First-principles data

Crystal, Symmetry, Case, Theory, Remark, Result
monoclinic I2Br, C2, uniaxially strained by +2% along [010], HSE12s+SOC, -, calculated minimum direct band gap 2.121 eV
cubic NbW, Fd-3m, -, rSCAN, -, N(E) within ~0.2 eV of E_F 0.646 states/eV per atom; average Fermi velocity 7.343 10⁵ m/s
orthorhombic CaIrAg, Imma, -, PBEsol, -, N(E) within ~0.2 eV of E_F 0.809 states/eV per atom; isotropic shear modulus μ (Hill approximation) 46.34 GPa; E_Hill 123.0 GPa; direction-averaged ω_p 3.660 eV; ρ_0λ averaged over transport directions 14.31 10⁻¹⁶ Ω m²; Poisson's ratio ν_H in the Hill approximation 0.327
trigonal Zn2STe, P3m1, -1.2% (11-20) biaxial strain, Stillinger-Weber (force field), -, total energy per atom referenced to zero strain 3.224 meV per atom; avg. in-plane stress (+ = tension) -1.793 GPa
monoclinic MgPb3Sn2Se6, C2/m, at p = 4 GPa, PBE0, "doubtful: the k-mesh, or the interpolation on it, may be too coarse", calculated band-gap energy 0.65 eV
orthorhombic CsLiCu2Br4, I222, uniaxially strained by +0.5% along [100], PBEsol, -, total energy per atom referenced to zero strain 0.033 meV per atom; uniaxial stress (tension positive) 0.070 GPa
tetragonal Sc6Au4AlIn, I4/mmm, -, vdW-DF3-opt2, -, E_form -0.71 eV atom⁻¹
rhombohedral YAl2Ga2N5, R3m, -, r2SCAN, -, volume per atom 12.2 Å^3/atom